When a nearest-neighbor N_O–Ag_Zn pair in wurtzite ZnO (charge +1, spin 1/2, about Cs symmetry, nucleus: Zn with 4 O at 1.92 to 2.10 Å, 2.83 Å from the atom with the most spin, mean of 2 alike) is calculated with DD-PBE0 on HSE06 geometries (remark: this charge is never the stable one; the ground state is unsure), the ⁶⁷Zn quadrupolar coupling constant CQ is 37.7 MHz and the Voronoi atomic spin population ρ is 0.014 electrons.